{"formula": "Si(100) slab with F surface coverage of 5.1 atoms per square nanometre, built from the bare p(2×2) surface with buckled dimers", "case": "surface area of 1.18 nm² per cell", "xc": "HSE06//r2SCAN+rVV10", "remark": "r2SCAN+rVV10 missed its lab check on level shifts", "ΔE_vac vs. the unmodified surface (referenced to the potential deep in the slab) [eV]": 1.00}
{"formula": "anatase TiO₂(101) after O-to-Br exchange of 3.4 O atoms/nm² (2 Br per O removed), starting from the clean surface", "case": "surface area of 1.16 nm² per cell", "xc": "RPBE//r2SCAN+rVV10", "ΔE_vac vs. the unmodified surface (referenced to the potential deep in the slab) [eV]": 1.04}
{"formula": "α-cristobalite SiO2(101) with 4.9 F per nm², after replacing 1.8 O per nm² by 2 F each", "case": "1.63 nm² cell", "xc": "RPBE//r2SCAN+rVV10", "ΔE_vac vs. the unmodified surface (referenced to the potential deep in the slab) [eV]": 0.07}
{"formula": "monolayer MoS₂ with 8.6 Cl per nm² adsorbed", "case": "surface area of 1.40 nm² per cell", "xc": "rev-vdW-DF2//r2SCAN+rVV10", "remark": "a rebuilt layer, which a real surface needn't reach", "ΔE_vac vs. the unmodified surface (referenced to the potential deep in the slab) [eV]": 0.93}
{"formula": "initially bare wurtzite ZnO(10-10), after adsorbing 8.9 HF per nm²", "case": "1.34 nm² cell", "xc": "rev-vdW-DF2//r2SCAN+rVV10", "remark": "a rebuilt layer, which a real surface needn't reach", "ΔE_vac vs. the unmodified surface (referenced to the potential deep in the slab) [eV]": 0.57}
{"formula": "AlN(10-10), with one OH on each top Al and one H on each top N, after adsorbing 1.1 HCl per nm²", "case": "surface area of 0.93 nm² per cell", "xc": "r2SCAN+rVV10", "remark": "the starting surface has a lower form", "ΔE_vac vs. the unmodified surface (referenced to the potential deep in the slab) [eV]": 0.37}
{"formula": "hydroxylated rutile SnO2(110), with 4.7 terminal OH and 4.7 bridging OH per nm², after adsorbing 6.2 HCl per nm²", "case": "1.29 nm² cell", "xc": "rev-vdW-DF2//r2SCAN+rVV10", "remark": "sensitive to the slab's thickness", "ΔE_vac vs. the unmodified surface (referenced to the potential deep in the slab) [eV]": 1.06}
{"formula": "β-Si₃N₄(101̄0) with 9.1 × 10¹⁴ Cl atoms/cm² adsorbed on the previously clean surface", "case": "surface area of 1.32 nm² per cell", "xc": "r2SCAN+rVV10", "remark": "a rebuilt layer, which a real surface needn't reach", "ΔE_vac vs. the unmodified surface (referenced to the potential deep in the slab) [eV]": 0.04}
{"formula": "initially bare (101̄0)-oriented GaN after a surface uptake of 3.0 × 10¹⁴ HF/cm²", "case": "surface area of 0.99 nm² per cell", "xc": "r2SCAN+rVV10", "ΔE_vac vs. the unmodified surface (referenced to the potential deep in the slab) [eV]": 1.16}
{"formula": "structurally rearranged, initially clean (001) face of monoclinic HfO₂ with 2.8 oxygen atoms per square nanometer each replaced by 2 Br", "case": "surface area of 1.05 nm² per cell", "xc": "r2SCAN+rVV10", "remark": "a rebuilt layer, which a real surface needn't reach", "ΔE_vac vs. the unmodified surface (referenced to the potential deep in the slab) [eV]": 0.09}
{"formula": "initially clean α-Al₂O₃(0001) surface after adsorption of 5.1 HF molecules per nm²", "case": "surface area of 1.37 nm² per cell", "xc": "HSE06//r2SCAN+rVV10", "remark": "a rebuilt layer, which a real surface needn't reach", "ΔE_vac vs. the unmodified surface (referenced to the potential deep in the slab) [eV]": 1.88}
{"formula": "hydroxylated bixbyite In₂O₃(111) surface bearing 3.4 bridging OH/nm², after 0.6 OH/nm² were substituted by Br", "case": "surface area of 1.78 nm² per cell", "xc": "HSE06//r2SCAN+rVV10", "ΔE_vac vs. the unmodified surface (referenced to the potential deep in the slab) [eV]": 0.38}